| compound | space group | system | functional | result |
|---|---|---|---|---|
| Ba2AuBi | Fm-3m | - | PET-OMat-S (machine-learned potential) | formation energy -0.9 eV per atom |
| Lu4SnC2As | P-6m2 | - | BEEF-vdW | volume 20 Å³ per atom |
| MgCd2SeTe2 | Imm2 | - | PBEsol | lattice constant a 4.492 Å; lattice constant b 4.487 Å; lattice constant c 18.77 Å; density 5.119 g/cm³; mean distance to the nearest neighbour 2.706 Å; mean distance from Mg to its 4 nearest neighbours 2.688 Å |
| La2PtSn3 | Imm2 | - | PBEsol | formation energy -0.8 eV per atom |
| VPt2Ag | P4/mmm | - | HSE06 | volume 15 Å³ per atom |
| HfSeS | P-3m1 | 4 + 4 superlattice | r²SCAN+D3(BJ) | volume 24 Å³ per atom |
| CsAgF2 | R-3m | - | PBEsol | shear modulus (Hill average) 2.51 GPa; Young's modulus (Hill average) 7.13 GPa; elastic constant C11 15.63 GPa; elastic constant C12 10.45 GPa; elastic constant C13 16.69 GPa |
| NiPt3Si8 | Pm-3m | - | vdW-DF2 | lowest optical phonon at the zone centre (negative if imaginary) 69.95 cm⁻¹ |